First-principles data

## Si(111):H (1 H per top Si), etch step (*Si)SiI3 + HF(g) → *SiH + SiI3F(g) (HF breaking the last Si-Si back bond), 1.15 nm² supercell
r2SCAN+rVV10 results
Si-F distance at the transition state (a bond that the reaction forms): 1.98 Å
Si-H distance at the transition state (a bond that the reaction forms): 1.77 Å
fluorine–hydrogen separation in the transition state for the bond that breaks: 1.21 Å
TS bond distance of the Si–Si bond cleaved in the reaction: 2.87 Å
TS imaginary frequency (lower bound): 1050 cm⁻¹

## β-Si3N4(0001) with 6.0 Si-H and 6.0 NH per nm², etch step (*N)2(*NH)SiH + HF(g) + HF(g) → (*N)2SiHF···*NH2 + HF(g) (HF adding across the Si-N back bond (to *NH), with a second HF as the proton's relay), 1.50 nm² cell
r2SCAN+rVV10 results
Si-F distance at the transition state (a bond that the reaction forms): 2.29 Å
F-H distance at the transition state (a bond that the reaction forms): 1.05 Å
N-H distance at the transition state (a bond that the reaction forms): 1.04 Å
F-H distance at the TS (shorter of the two bonds cleaved): 1.26 Å
F···H distance in the TS, longer of the two bonds that break: 1.91 Å